Calculated properties

HSE06 ΔSCF on r2SCAN geometries gives a Ga atom (neighbours O at 1.80, 1.91, 1.98, 2.03 and 2.09 Å; nearest metal Ga at 2.99 Å; 2.48 Å from the defect) at interstitial H (charge +1; as a hydroxyl; nearest metals Zn at 2.5 Å, Ga at 2.5 Å, Zn at 2.5 Å, Zn at 2.6 Å and Ga at 2.8 Å) in amorphous oxide of Ga and Zn in the atomic ratio 1:1 (remark: not checked against measurements; a learned potential made the glass; includes a lasting rearrangement of the glass; without the cell's charged background, about 0.2 eV higher per unit of positive charge) a XPS chemical shift ΔE$_{b}$ of the Ga 2p level relative to its mean in the defect-free film of 0.35 eV.